Zn2PtAg [No. 123]; LAK (remark: doubtful); Fermi-surface average of v_F: 11.15 10⁵ m/s
LaScNiCu [No. 38], at the lattice parameters of LaYNiCu; v2-sregTM (remark: doubtful); Fermi-surface average of v_F: 2.898 10⁵ m/s
Cd2AgZn [No. 6]; LDA (remark: doubtful); Fermi-surface average of v_F: 11.20 10⁵ m/s
Ca2PdRh [No. 225], at the lattice parameters of Ca2PdAu; OFR2 (remark: doubtful); Fermi-surface average of v_F: 6.646 10⁵ m/s
Ir3Li [No. 123]; SCAN; Fermi-surface average of v_F: 4.909 10⁵ m/s
AuSbSn [F-43m]; LDA; Fermi-surface average of v_F: 7.021 10⁵ m/s; G_H: 11.63 GPa; aggregate Young's modulus Y (VRH): 33.39 GPa; stiffness matrix element C11: 120.1 GPa; stiffness matrix element C12: 68.87 GPa; stiffness matrix element C44: 6.42 GPa
CrB-type ZrSi, (010)-plane biaxial strain: +2%; r2SCAN (remark: doubtful); Fermi-surface average of v_F: 4.348 10⁵ m/s
ZrGa2Si [No. 123], at the lattice parameters of ZrGa2Al; r2SCAN (remark: doubtful); Fermi-surface average of v_F: 6.752 10⁵ m/s; ρ × λ parallel to the c axis: 8.135 10⁻¹⁶ Ω m²
FeSi [Pm-3m]; LDA; Fermi-surface average of v_F: 1.773 10⁵ m/s
AgCu2Pt [No. 119]; r2SCAN (remark: doubtful); Fermi-surface average of v_F: 8.438 10⁵ m/s
Ba2SrCa [No. 216]; HSE06 (remark: doubtful); Fermi-surface average of v_F: 2.450 10⁵ m/s
Nb2C [No. 164]; LDA (remark: doubtful); Fermi-surface average of v_F: 2.788 10⁵ m/s